Computed values

Within GGA-PBEsol, ordered Mg0.25Zn0.75S0.5Te0.5 (C2) (under uniaxial strain of +1.6% in the [100] direction) is found to have a volume per atom of 24.3 Å³ per atom.

Within GGA-PBEsol, CdCo3Al2 (P4/mmm) is found to have a heat of formation of -0.29 eV/atom.

Within PBEsol+D3, Zn2SeCl2 (P-3m1) is found to have a heat of formation of -0.87 eV/atom.

Ti3TaGa2C2 (P3m1) was studied in OFR2, where its DOS within ~0.2 eV of E_F equals 0.372 states/eV per atom.

SrSc3Zn2 (P4/mmm) was studied in r²SCAN, where its intrinsic resistivity at 300 K equals 48.5 micro-ohm cm.

Within r²SCAN, PbCd3S4 (Cm) (on the lattice of PbCd3Se4) is found to have a lowest zone-centre optic mode frequency (negative when imaginary) of 34.84 1/cm.

Within r2SCAN+SOC, ordered Cd0.5Zn0.5S0.25Te0.75 (Amm2) is found to have a volume per atom of 29.3 Å³ per atom.

Within HSE06, C54 titanium digermanide (Fddd) (under biaxial strain of +1% in the (001) plane) (remark: without LO-TO splitting) is found to have an ω_max(Γ) of 320 1/cm.